First-principles data

crystal, case, method, remark, result
w-aluminium nitride, "substitutional molybdenum on the aluminum site, charge -1, spin 2, about C1 symmetry, nucleus: Al with 4 N at 1.86 to 1.91 Å, 3.17 Å from the atom with the most spin", r2SCAN on HSE06 geometries, -, Voronoi spin population of the atom 0.019 electrons
CH2C(C)CH on Al/Ru-terminated RuAl(110), -, RPBE//rev-vdW-DF2, the same calculation in rev-vdW-DF2 missed its lab check, formation energy with CH4(g) and H2(g) as reference states 5.95 eV
aqueous [Cu(C2H6O2)(H2O)2]⁺ ion, "distorted T-shaped, singlet, ligand bound by 1 alcohol OH, protonated at alcohol O and coordinated alcohol O; ligand, in any protonation state: ethylene glycol", ωB97M-V/SMD//B3LYP-D4 with no outer waters, -, IAO charge on Cu 0.75 e; intrinsic atomic orbital charge on the ethylene glycol ligand 0.13 e; mean q_IAO per H₂O ligand 0.06 e; highest IAO charge on any H atom 0.442 e
α-cristobalite SiO2(101) with 4.9 single silanols per nm², "adsorbed product of the step O-Y(MeCp)2* + O3 → O-Y(MeCp)(MeCpO3)* (earlier: Y(MeCp)3 binds at O-H and loses MeCp as MeCpH), coverage 0.61 per nm²", r2SCAN on r2SCAN+rVV10 geometries, the product may have lower forms, ΔE_vac (adsorbate-covered minus adsorbate-free surface) -0.19 eV
oxygen vacancy in amorphous In–Sn–Zn–O (In:Sn:Zn = 1:1:1), "mean over sites, Fermi level at the conduction band minimum, against ½O2", HISS, "a learned potential made the glass; not checked against measurements; some of its traps are shallow in r2SCAN, and may ionise in a larger cell", formation energy of the defect in the 0 charge state 3.84 eV
amorphous In-Ga-Zn-O (In:Ga:Zn = 10:1:1), "O atom (bonded to 3 In and 1 Ga; 2.64 Å from the defect) at an O vacancy holding one H (charge +1; as H on metal; the missing O was bonded to 3 In and 1 Ga; nearest metals Ga at 1.8 Å, In at 2.2 Å, In at 2.5 Å, In at 2.8 Å and In at 3.6 Å)", r2SCAN, "not checked against measurements; a learned potential made the glass; the structure isn't a minimum in HSE06; without the cell's charged background, about 0.2 eV higher per unit of positive charge; with the core hole its sign may differ", initial-state chemical shift of the O 1s binding energy from its mean in the defect-free film 0.49 eV; initial-state chemical shift of the O 1s XPS binding energy from the same atom's defect-free value 0.31 eV
β-Si3N4(0001) with 6.0 OH and 6.0 NH per nm², "band of the antisymmetric Hf-Cl stretch of Cl bonded to Hf (2 modes per cell) at the reacting site after the step O-H* + HfCl4 → O-HfCl3* + HCl, 1.5 nm² cell", HSE06-D3(BJ), "such values missed their lab check in r2SCAN+rVV10; the product may have lower forms; less sure, as it couples to atoms that were held", mean harmonic wavenumber weighted by IR intensity 395 cm⁻¹
gaseous YCl2(OEt), name: dichloro(ethoxo)yttrium, binary-encounter-Bethe (BEB) theory on G0W0 levels//ωB97X-D3(BJ), not checked against measurements, electron-impact total ionization cross section (TICS) at 12 eV 0.445 Å²; electron-impact total ionization cross section (TICS) at 15 eV 3.02 Å²; electron-impact total ionization cross section (TICS) at 20 eV 7.42 Å²; electron-impact total ionization cross section (TICS) at 30 eV 13.3 Å²; electron-impact total ionization cross section (TICS) at 50 eV 18.0 Å²; electron-impact total ionization cross section (TICS) at 70 eV 18.9 Å²
"Mg/Mo co-substituted Pca2₁ ZrO2 (Mg on 3.12% of cation sites, Mo on 3.12% of cation sites)", "zero external stress, single Zr30MgMoO64 SQS cell, lowest-lying free (unconstrained) switching path found, 32-f.u. cell", LDA, not checked against measurements, polarisation switching barrier 22.5 meV per formula unit
zincblende gallium(III) arsenide, "defect pair of a gallium monovacancy and interstitial hydrogen, most stable geometry for each charge state", DD-r2SCAN, -, "relaxation volume (charge state -2, electron reservoir at the VBM) -7.6 Å^3; relaxation volume in charge state -2 with the Fermi level at the conduction band minimum -43.9 Å^3; formation energy shift per percent of tensile biaxial (001) strain, q = -2, at EF = EV 41 meV/%; lowest slope of formation energy vs. tensile strain among defect orientations, uniaxial stress along [110], charge -2, Fermi level at the valence band maximum 13 meV/%; max. dE_f/dε over orientations (uniaxial stress ∥ [110], tensile ε > 0, q = -2, EF = E_VBM) 27 meV/%"
reaction of Ga(CH3)2(NH2) with NH3 to form Ga(CH3)(NH2)2 and CH4 in the gas phase, -, PBE0-D3(BJ)//ωB97X-D3(BJ), the same calculation in ωB97M-V missed its lab check on activation energies, enthalpy barrier at 298 K with respect to the free reactants on the singlet potential energy surface 79.7 kJ mol⁻¹
amorphous In-Ga-Zn-O (In:Ga:Zn = 2:1:1), "Zn atom (bonded to 4 O; 3.03 Å from the defect) at an O vacancy with one H 2.9 Å away (charge -1; as H on metal; the missing O was bonded to 2 In, 1 Ga and 1 Zn; the metals nearest to the vacant site are Ga at 1.6 Å, In at 1.9 Å, Zn at 2.3 Å, In at 2.3 Å and Zn at 3.0 Å)", LAK on r2SCAN geometries, "such values missed their lab check; a learned potential made the glass; it may ionize in a larger cell; metals trap two of the electrons, and in HSE06 such forms are almost never as stable as charge +1", C_Q (e²qQ/h) of ⁶⁷Zn 22.5 MHz